First-principles data

Ti2Cr2Al7Ga5 (#121) by PBEsol+DMFT → maximum dynamically screened moment of a d shell in the paramagnetic state 1.659 μ_B, largest instantaneous d-electron local moment 2.499 μ_B, effective mass enhancement 3.674
iron(II) pyrophosphate (Fe2P2O7) (#12), (010)-oriented surface, 8.0-Å-thick slab by PBEsol+DMFT → maximum dynamically screened moment of a d shell in the paramagnetic state 3.880 μ_B, largest instantaneous d-electron local moment 3.896 μ_B
(010)-oriented Li2Ba2ZrS5 surface (#12), 4.0-Å-thick slab by r2SCAN+rVV10 → electron affinity χ 2.71 eV
NbCo9Al2 (#123), neutral interstitial N, 48 atoms per supercell, pure elements as reference by DFT-PBEsol → ΔE_f -1.54 eV